| Compound | Symmetry | Method | Theoretical energy band gap [eV] |
|---|---|---|---|
| MgCdSi2P4 | I-4 | HSE | 2.15 |